DFT results

Compound; Space group; Case; Method; Remark; Result; measured
Cs2AgVS4; Fddd; -; r2SCAN+rVV10; -; theoretical electronic band gap 1.62 eV; -
Cs2Ag3F6; C2/m; -; r2SCAN+rVV10; the magnetic order is undecided; "maximum magnetic moment on an individual atom 0.40 μ_B; net magnetization 0.06 T; abs(P(EF)) 100 %; E(lowest non-FM order) − E(FM) 3.2 meV per magnetic atom"; -
MoAlSi; Fdd2; -; r2SCAN meta-GGA; -; "mass per unit volume 5.89 g/cm³; signed distance to the hull of all other phases (positive above) 28 meV atom⁻¹; cohesive energy Ec 5.02 eV per atom; N(EF) 0.54 per eV per atom"; -
Pd3Se3SCl2; Cm; -; r2SCAN+rVV10; -; magnetization M 0.00 μB/atom; -
SrMgTiO4; P2_1/m; -; r2SCAN meta-GGA; -; enthalpy of formation -3.20 eV per atom; -
La3Cd; Pm-3m; no spin; r2SCAN meta-GGA; -; "shear modulus of elasticity 20 GPa; E 50 GPa"; -
RbBeP; Pnma; -; HSE06 hybrid DFT; -; "HSE06 bulk modulus 28 GPa; HSE06 shear modulus G 15 GPa; modulus of elasticity (HSE06) 38 GPa"; -
NaMnF3; Cmcm; -; HSE06 hybrid DFT; -; "maximum magnetic moment on an individual atom 4.26 μ_B; net magnetization 0.00 T; E(lowest non-FM order) − E(FM) -10 meV per magnetic atom"; -
B4AsP3; P-43m; -; r2SCAN meta-GGA; -; enthalpy of formation -0.38 eV per atom; -
YFe2GaC; Cmcm; -; r2SCAN meta-GGA; -; magnetization M 0.00 μB/atom; -
wolframite-type FeVO4; P2/c; -; r2SCAN+U; -; "mass per unit volume 4.76 g/cm³; signed distance to the hull of all other phases (positive above) 30 meV atom⁻¹"; FeVO4 (P-1): density 3650 kg/m³
CsCd(NO2)3; R3; -; HSE06 hybrid DFT; -; "theoretical direct gap Eg^dir 4.38 eV; mass per unit volume 3.80 g/cm³"; -